Crystal  Case  Theory  Remark  Reaction energy from total electronic energies [eV]  Reaction free energy at 200 °C with each gas at 1 bar [eV]  Reaction free energy at 300 °C with each gas at 1 bar [eV]  Reaction free energy at 400 °C with each gas at 1 bar [eV]
reaction MoOCl4(g) + 7/3 SiH3CH3(g) → MoSi2(s) + 1/3 SiCl3CH3(g) + CO(g) + 3 H2(g) + CH4(g) + 3 HCl(g)  -  optB88-vdW//rev-vdW-DF2  this method missed its lab check, putting depositions too far uphill  1.03  -2.07  -2.64  -3.22
reaction Co(acac)2(g) + 2 SiHCl3(g) + 3 H2(g) → CoSi2(s) + 2 CH3CCC(CH3)O(g) + 6 HCl(g) + 2 H2O(g)  acac: acetylacetonate  r²SCAN+rVV10//rev-vdW-DF2  this method missed its lab check, putting depositions too far uphill  7.68  4.19  3.48  2.77
the reaction Ru(hfac)2(CO)2(g) + 2 AlH3(N(CH3)3)(g) → Ru(s) + 2 AlH2(hfac)(g) + 2 N(CH3)3(g) + 2 CO(g) + H2(g)  hfac: hexafluoroacetylacetonate  RPBE//rev-vdW-DF2  this method missed its lab check, putting depositions too far uphill  -0.70  -3.94  -4.56  -5.17
HfBr4 + SiH3Cl reaction HfBr4(g) + 3/2 SiH3Cl(g) → HfSi(s) + 1/2 SiHCl3(g) + 4 HBr(g)  -  r²SCAN+rVV10//rev-vdW-DF2  this method missed its lab check, putting depositions too far uphill  3.83  2.66  2.44  2.22
reaction ZrBr4(g) + 4 SiH4(g) → ZrSi2(s) + 2 SiBr2(g) + 8 H2(g)  -  rev-vdW-DF2  this method missed its lab check, putting depositions too far uphill  2.66  -0.37  -0.94  -1.52
reaction Cu(acac)2(g) + HCHO(g) → Cu(s) + 2 CH3CCH(g) + 2 CH2CO(g) + CO(g) + 2 H2O(g)  acac: acetylacetonate  rev-vdW-DF2  this method missed its lab check, putting depositions too far uphill  5.94  1.55  0.73  -0.09
molybdenum film growth reaction Mo(C6H6)2(g) + 12 HCOOH(g) → Mo(s) + 24 CO(g) + 18 H2(g)  -  optB88-vdW//rev-vdW-DF2  this method missed its lab check, putting depositions too far uphill  26.16  1.90  -2.17  -6.26
the reaction Pt(MeCp)(CH3)3(g) + 4 chd(g) → Pt(s) + MeCpH(g) + 4 C6H6(g) + 2 H2(g) + 3 CH4(g)  MeCpH: 1-methylcyclopentadiene, chd: 1,3-cyclohexadiene  rev-vdW-DF2  this method missed its lab check, putting depositions too far uphill  -4.07  -7.43  -8.00  -8.58
reaction 3/2 ScCp2Cl(g) + 11/2 SiH2I2(g) → ScSi(s) + 1/2 ScCl3(g) + 2 SiHI3(g) + 5/2 SiI2(g) + 15/2 C2H2(g) + 9/2 H2(g)  -  r²SCAN+rVV10//rev-vdW-DF2  this method missed its lab check, putting depositions too far uphill  23.31  15.12  13.61  12.08
the reaction WBr5(g) + 5/2 CH3CH2OH(g) → W(s) + 5/2 CH3CHO(g) + 5 HBr(g)  -  RPBE//rev-vdW-DF2  this method missed its lab check, putting depositions too far uphill  2.69  -0.70  -1.25  -1.81
reaction Cu(hfac)(vtms)(g) + [AlI3]2(g) + 2 H2(g) → CuAl(s) + Al(hfac)I2(g) + vtms(g) + 4 HI(g)  hfac: hexafluoroacetylacetonate, vtms: vinyltrimethylsilane, SiC5H12  RPBE//rev-vdW-DF2  this method missed its lab check, putting depositions too far uphill  2.10  0.46  0.15  -0.15
reaction TiCpCl3(g) + 4/3 NH3(g) → TiN(s) + CpH(g) + 1/6 N2(g) + 3 HCl(g)  -  optB88-vdW//rev-vdW-DF2  this method missed its lab check, putting depositions too far uphill  2.24  0.80  0.57  0.35
reaction Co(CH2CHCH2)(CO)3(g) + 1/6 (CH3)2NNH2(g) → Co(s) + 3/2 CH2CCH2(g) + 3/2 CO2(g) + 1/3 HCN(g)  -  r²SCAN+rVV10//rev-vdW-DF2  this method missed its lab check, putting depositions too far uphill  1.43  -0.13  -0.42  -0.71
gas–solid reaction NiCl2(g) + HCHO(g) -> Ni(s) + CO(g) + 2 HCl(g)  -  RPBE//rev-vdW-DF2  this method missed its lab check, putting depositions too far uphill  -0.61  -1.24  -1.34  -1.44
the reaction Ti(CH3)2Cp2(g) + 5 Al(CH3)3(g) + 17/2 H2(g) → Al3Ti(s) + 2 AlCp(g) + 17 CH4(g)  -  optB88-vdW//rev-vdW-DF2  this method missed its lab check, putting depositions too far uphill  -8.83  -8.97  -9.27  -9.50
the reaction 5 MoH2Cp2(g) + 6 SiH3Cl(g) → Mo5Si3(s) + 10 CpH(g) + 3 SiCl2(g) + 9 H2(g)  -  r²SCAN+rVV10//rev-vdW-DF2  this method missed its lab check, putting depositions too far uphill  2.92  -4.71  -6.29  -7.84
reaction Ti(CH3)Cl3(g) + 7/2 SiH3CH3(g) → TiSi2(s) + 3/2 SiCl2(g) + 3 H2(g) + 9/2 CH4(g)  -  optB88-vdW//rev-vdW-DF2  this method missed its lab check, putting depositions too far uphill  0.26  -1.91  -2.37  -2.83